Calculated properties

Mn(NH₃)₂I₂ (#12) by r2SCAN+U+rVV10 → average on-site plus induced spin moment μs per Mn 5 μ_B
La₂ScRh₄Si₃ (#115) by r2SCAN → ρλ along the worst axis 26.1 ×10⁻¹⁶ Ω m²
K₅Ti₂F₁₂ (#1) by HSE06 → calculated energy gap 1.27 eV
Ca5Cu2Sn (I4/mcm) by r2SCAN → PDOS(EF) of calcium 3d orbitals per eV per atom of Ca 0.30, PDOS(EF) of copper 3d orbitals per eV per atom of Cu 0.034, PDOS(EF) of tin 5s orbitals per eV per atom of Sn 0.019, PDOS(EF) of tin 5p orbitals per eV per atom of Sn 0.49